Q: What does PBE0-D3(BJ)//ωB97X-D3(BJ) give for the gas-phase dissociation Si(CH2SiMe3)(OMe)3 → Si(CH2SiMe3)(OMe)2 + OCH3 (remark: not checked against measurements)?
A: The bond cleavage energy at 0 K is 4.92 eV.

Q: What does CCSD(T)//ωB97X-D3(BJ) give for the gas-phase dissociation CH2(SiMe3)2 → (CH3)3SiCH2Si(CH2)(CH3)2 + H (parent molecule: bis(trimethylsilyl)methane) (remark: not checked against measurements)?
A: The bond cleavage energy at 0 K is 4.30 eV.

Task: estimate the r²SCAN-D4//ωB97X-D3(BJ) result for the gas-phase dissociation NiCp(OH) → Ni(OH) + Cp (remark: not checked against measurements).
Answer: bond cleavage energy at 0 K 3.67 eV

Task: estimate the PBE0-D3(BJ)//ωB97X-D3(BJ) result for the gas-phase dissociation GaH3 → GaH2 + H (remark: not checked against measurements).
Answer: bond cleavage energy at 0 K 3.28 eV

Task: estimate the r²SCAN-D4//ωB97X-D3(BJ) result for the NbF₅ + C₂H₄ dissociation channel of the isolated NbF₅(C₂H₄) molecule (remark: not checked against measurements).
Answer: bond cleavage energy at 0 K 0.36 eV

Task: estimate the PBE0-D3(BJ)//ωB97X-D3(BJ) result for the Bi(SH)₂ + SH dissociation channel of the isolated Bi(SH)₃ molecule (remark: not checked against measurements).
Answer: bond cleavage energy at 0 K 2.33 eV

Task: estimate the B2GP-PLYP-D3(BJ)//ωB97X-D3(BJ) result for gas-phase BF(OH) fragmenting into B(OH) and atomic fluorine (remark: not checked against measurements).
Answer: bond cleavage energy at 0 K 5.14 eV

Task: estimate the PBE0-D3(BJ)//ωB97X-D3(BJ) result for gas-phase CH₃CF₂CH₃ fragmenting into CH₃CFCH₃ and atomic fluorine (parent molecule: 2,2-difluoropropane) (remark: not checked against measurements).
Answer: bond cleavage energy at 0 K 5.02 eV

Task: estimate the PBE0-D3(BJ)//ωB97X-D3(BJ) result for the gas-phase dissociation VO2Br → VOBr + O (remark: not checked against measurements).
Answer: bond cleavage energy at 0 K 5.02 eV

Task: estimate the CCSD(T)//ωB97X-D3(BJ) result for the gas-phase dissociation ZnMe(vinyl) → ZnMe + C2H3 (remark: not checked against measurements).
Answer: bond cleavage energy at 0 K 3.60 eV

Task: estimate the r²SCAN-D4//ωB97X-D3(BJ) result for gas-phase NbF₅(PH₃) fragmenting into NbF₄(PH₃) and atomic fluorine (remark: not checked against measurements).
Answer: bond cleavage energy at 0 K 5.53 eV

Q: What does PBE0-D3(BJ)//ωB97X-D3(BJ) give for the gas-phase dissociation SnCl3(OiPr) → SnCl2(OiPr) + Cl (remark: not checked against measurements)?
A: The bond cleavage energy at 0 K is 3.52 eV.

Task: estimate the CCSD(T)//ωB97X-D3(BJ) result for the gas-phase dissociation Zn(NMe2) → Zn + NMe2 (remark: not checked against measurements).
Answer: bond cleavage energy at 0 K 0.52 eV

Q: What does PBE0-D3(BJ)//ωB97X-D3(BJ) give for the gas-phase dissociation n-C3F7OCF=CF2 → CF3CF2CFOCFCF2 + F (parent molecule: perfluoro(propyl vinyl ether)) (remark: not checked against measurements)?
A: The bond cleavage energy at 0 K is 4.97 eV.

Task: estimate the B2GP-PLYP-D3(BJ)//ωB97X-D3(BJ) result for the Co(OAc) + OAc dissociation channel of the isolated Co(OAc)₂ molecule (remark: not checked against measurements; spin-contaminated; an electronic state is unsure).
Answer: bond cleavage energy at 0 K 5.18 eV

Task: estimate the B2GP-PLYP-D3(BJ)//ωB97X-D3(BJ) result for the gas-phase dissociation C2HF3 → C2F3 + H (parent molecule: trifluoroethylene) (remark: not checked against measurements).
Answer: bond cleavage energy at 0 K 4.98 eV